[ωB97M-V/SMD//B3LYP-D4 with no outer waters] aqueous [Sn(CH2N5)(OH)(H2O)2] complex, distorted seesaw, singlet, ligand bound by 1 ring N; ligand, in any protonation state: 5-aminotetrazolate: Wiberg bond index between Sn and the ring N of the ligand = 0.47, WBO(Sn–OH) = 0.64, minimum Sn–water Wiberg bond order = 0.20, maximum tin–water bond order (Wiberg) = 0.21